* InBAsP (No. 31), ε_biax = -2.4% in the (001) plane, all other strains zero: DFT (PBEsol) mean distance to the nearest neighbour 2.100 Å, shortest distance from In to its first shell of neighbours 2.461 Å, longest distance from In to its first shell of neighbours 2.579 Å
* CrTiCN (No. 123), uniaxial ε_[100] = -3%, ε⊥ = 0: DFT (LDA) (remark: not the ground state) mean distance to the nearest neighbour 2.027 Å, shortest distance from C to its first shell of neighbours 2.027 Å, longest distance from C to its first shell of neighbours 2.050 Å
* ScGaO3 (No. 194), uniaxial ε_[0001] = +2%, ε⊥ = 0: DFT (PBEsol) mean distance to the nearest neighbour 1.984 Å, shortest distance from Sc to its first shell of neighbours 2.149 Å, longest distance from Sc to its first shell of neighbours 2.149 Å
* Ta3SnS6 (No. 193), ε_biax = -3% in the (0001) plane, all other strains zero: DFT (PBE) mean distance to the nearest neighbour 2.495 Å, shortest distance from Ta to its first shell of neighbours 2.457 Å, longest distance from Ta to its first shell of neighbours 2.479 Å
* SnSi2CGe2 (No. 44), [001], [100] shear strain component = +4.5%: DFT (PBEsol) mean distance to the nearest neighbour 2.218 Å, shortest distance from Sn to its first shell of neighbours 2.264 Å, longest distance from Sn to its first shell of neighbours 2.264 Å
* ordered Hf0.5Zr0.5 (No. 187), ε_biax = +3% in the (0001) plane, all other strains zero: DFT (PBEsol) mean distance to the nearest neighbour 3.158 Å, shortest distance from Zr to its first shell of neighbours 3.158 Å, longest distance from Zr to its first shell of neighbours 3.264 Å
* w-AlN, [0001], [1-100] shear strain component = +2.25%: DFT (PBEsol) mean distance to the nearest neighbour 1.888 Å, shortest distance from N to its first shell of neighbours 1.887 Å, longest distance from N to its first shell of neighbours 1.904 Å
* SnSeTe, two-dimensional crystal: DFT (PBEsol) mean distance to the nearest neighbour 2.853 Å, height between the outermost atoms 4.013 Å, lattice constant a 3.670 Å, mean distance from the Sn site to its 6 nearest neighbours 2.928 Å
* GeSi2O6 (No. 5), ε_biax = +2.4% in the (001) plane, all other strains zero: DFT (PBEsol) mean distance to the nearest neighbour 1.636 Å, shortest distance from Ge to its first shell of neighbours 1.741 Å, longest distance from Ge to its first shell of neighbours 1.742 Å
* Pt3Bi2Se2 (No. 199), uniaxial ε_[110] = +2%, ε⊥ = 0: DFT (PBE) mean distance to the nearest neighbour 2.576 Å, shortest distance from Pt to its first shell of neighbours 2.464 Å, longest distance from Pt to its first shell of neighbours 2.471 Å
* ZrNbIr2 (No. 6), constrained to the ZrNbNi2 lattice: DFT (r2SCAN) mean distance to the nearest neighbour 2.545 Å, mean distance from the Ir site to its 9 nearest neighbours 2.666 Å
* Y2Al3BN6 (No. 156), constrained to the Sc2Al3BN6 lattice: DFT (PBE) mean distance to the nearest neighbour 1.842 Å, mean distance from the Y site to its 4 nearest neighbours 2.114 Å
* Sc2GaAlO6 (R3), +3% biaxial strain in the (0001) plane, other dimensions held: DFT (PBEsol) mean distance to the nearest neighbour 1.992 Å, shortest distance from Al to its first shell of neighbours 1.943 Å, longest distance from Al to its first shell of neighbours 2.021 Å
* ordered Zr0.2Ti0.8N (No. 87), ε_biax = +2% in the (001) plane, all other strains zero: DFT (r2SCAN) mean distance to the nearest neighbour 2.125 Å, shortest distance from Ti to its first shell of neighbours 2.114 Å, longest distance from Ti to its first shell of neighbours 2.242 Å
* ordered Tl2Ga0.5Al0.5Sb3 (No. 6), constrained to the In4GaAlSb6 lattice: DFT (r2SCAN) mean distance to the nearest neighbour 2.731 Å, mean distance from the Tl site to its 4 nearest neighbours 2.838 Å
* B4 MgSe, [0001], [11-20] shear strain component = +3.6%: DFT (PBEsol) mean distance to the nearest neighbour 2.565 Å, shortest distance from Mg to its first shell of neighbours 2.565 Å, longest distance from Mg to its first shell of neighbours 2.576 Å